First-principles data

Crystal, Symmetry, Case, Theory, Remark, Result, expt.
TiCoNiCu, "Pmmm, #47", -, hybrid DFT (HSE06), -, electronic density of states near the Fermi level (within about 0.4 eV) 0.218 states/eV per atom, -
Ta4NbW (110), "P4/mmm, #123", 4.6 Å thick layer, DFT (r2SCAN), -, γ_surf 2.7 J/m^2, -
CaAu2GeS2Se2, C2, "Ga substituting for Ge, 1 in 4", r2SCAN+D3(BJ), -, unit cell dimension a 10.37 Å; unit-cell parameter b 7.096 Å; lattice parameter c 6.572 Å; average distance from the dopant site to its 4 nearest neighbors 2.354 Å; atomic volume change ΔΩ/Ω0 -2.998 %, -
ordered Hf0.5Ti0.5GeO4, "P2, #3", "Ge-site Ga (GaGe) (site 1 of 2), 1 out of 8", DFT-PBEsol, -, theoretical largest gap near EF 2.687 eV; theoretical gap between the highest occupied and lowest unoccupied levels 0.000 eV, -
Ra2YOsO6, "Fm-3m, #225", "Ra-site K (KRa), 1 out of 8", hybrid DFT (HSE06), not the ground state, theoretical largest gap near EF 1.328 eV; theoretical gap between the highest occupied and lowest unoccupied levels 0.000 eV; total magnetic moment per cell 11 μ_B; highest spin magnetic moment among all atomic sites 2.006 μ_B, -
Ba2S5O, "C2, #5", -, DFT-PBEsol, doubtful: it relaxed to a cell whose proportions differ from the given one's by over 8%, atomic volume 26 A^3/atom, -
CaY2Au3, "P4/mmm, #123", "Au-site Ni (NiAu) (14-fold site), 1 out of 12", PET-OMat-S (machine-learned potential), -, substitution energy E_sub 1.2 eV, -
keatite (SiO2), -, "Si-site B (BSi) (site 1 of 2), 1 out of 12", MVS, -, total magnetic moment per cell 1.006 μ_B; highest spin magnetic moment among all atomic sites 0.360 μ_B, -
Ta5MoC5, P1, -, hybrid DFT (HSE06), -, theoretical electronic band gap 0.0 eV, -
Ta4CoP, P4/mcc, "(101) surface, 5.7 Å film", BEEF-vdW, -, electronic density of states near the Fermi level (within about 0.2 eV) 0.948 states/eV per atom, -
MoP2, "Cmc21, #36", "Mo-site Sb (SbMo), 1 out of 12", DFT (r2SCAN), -, electronic density of states near the Fermi level (within about 0.4 eV) 0.242 states/eV per atom, -
Ag2BiInS4, "Pmn21, #31", "In-site Hg (HgIn), 1 out of 4", AM05, doubtful: it includes the strain energy of another functional's geometry, substitution energy E_sub 1.4 eV, -
Sb12Se2Te21, "P1, #1", close dopant pair, MACE-MPA-0+D3(BJ) (machine-learned potential), doubtful: the cell's symmetry or starting geometry may have kept it from a lower structure, energy change ΔE on forming the pair from isolated defects -0.110 eV, -
Mg2Au2Ag3, "C2/m, #12", -, EAM (force field), without LO-TO splitting, highest phonon wavenumber at q = 0 (without LO–TO splitting) 307 cm⁻¹, -
CrWB8, "Pmmm, #47", -, MACE-MPA-0 (machine-learned potential), -, atomic volume 8 A^3/atom, -
ZrPtSi, "Pnma, #62", "Si-site As (AsSi), 1 out of 8", DFT (r2SCAN), -, unit cell dimension a 6.638 Å; unit-cell parameter b 3.927 Å; lattice parameter c 7.588 Å; average distance from the dopant site to its 9 nearest neighbors 2.722 Å; atomic volume change ΔΩ/Ω0 0.767 %, -
ordered CdS0.5Se0.125Te0.375, "Pm, #6", "S-site O (OS) (site 2 of 4), 1 out of 8", r2SCAN+D4, -, substitution energy E_sub 0.0 eV, -
Ag2Cu3Al8, Cmmm, "Pt substituting for Ag, 1 in 4", SCAN+rVV10, doubtful: it includes the strain energy of another functional's geometry, substitution energy E_sub -3.3 eV, -
hcp Al (10-11), -, 19.6 Å thick layer, hybrid DFT (HSE06), -, electron work function 4.1 eV, "Al (phase not stated): work function = 4.3 eV (typical, very clean surface)"
Nb4Mo5, P-3m1, -, DFT-PBEsol, -, electronic density of states near the Fermi level (within about 0.4 eV) 0.555 states/eV per atom, -
gray As, -, "Pb substitutional (PbAs), 12.5% Pb-doped, under +2.4% (0001) epitaxial strain", DFT (LDA), -, theoretical gap between the highest occupied and lowest unoccupied levels 0.000 eV, -
Ti4WAl2C3, "R3m, #160", "neutral Ti vacancy (VTi) (site 4 of 4), 40-atom simulation cell, with respect to the elemental phases", DFT-PBEsol, -, defect formation energy 5.5 eV, -
Nb2CrMn, "P4/mmm, #123", "neutral Mn vacancy (VMn), periodic cell with 32 atoms", DFT-PBEsol, -, electronic density of states near the Fermi level (within about 0.4 eV) 0.826 states/eV per atom, -
Ba3SrNb2O9, "P-3m1, #164", "Nb-site Au (AuNb), 1 out of 4", hybrid DFT (HSE06), doubtful: two programs disagree under PBEsol, substitution energy E_sub 11.5 eV, -
Ba2HgAsSb (010), "P21/m, #11", 14.1 Å thick layer, hybrid DFT (HSE06), -, nearest-neighbor distance averaged over all atoms 2.829 Å; geometric slab thickness excluding atomic radii 12.22 Å; minimum interatomic distance 2.440 Å, -
Ba2Pd4Sn3Bi, "C222, #21", -, hybrid DFT (HSE06), -, electronic density of states near the Fermi level (within about 0.4 eV) 0.407 states/eV per atom, -
SrHOI, P63mc, "neutral H vacancy, 32-atom cell", DFT-PBEsol, -, total magnetic moment per cell 0.962 μ_B; highest spin magnetic moment among all atomic sites 0.553 μ_B, -
MoIr2Rh4Ga, P4/mmm, -, DFT-PBEsol, -, K0 295 GPa, -
La4AsPTe2, "Pmm2, #25", -, LDA+SOC, -, electronic density of states near the Fermi level (within about 0.4 eV) 0.449 states/eV per atom, -
Cu6InSn, P-6m2, "(11-20) surface, 10.9 Å film", DFT (r2SCAN), -, electronic density of states near the Fermi level (within about 0.2 eV) 0.355 states/eV per atom, -
La2Pd3RuGe4, "P-4m2, #115", "neutral La vacancy (VLa), 30-atom simulation cell, with respect to the elemental phases", DFT (r2SCAN), -, defect formation energy 4.4 eV, -
Ga4PBiSb2, "P-42m, #111", -, DFT (LDA), -, electronic density of states near the Fermi level (within about 0.4 eV) 0.065 states/eV per atom; energy relative to the composition-weighted average of Ga4PBi3 and Ga4PSb3 in their P-43m forms 4.864 meV per atom, -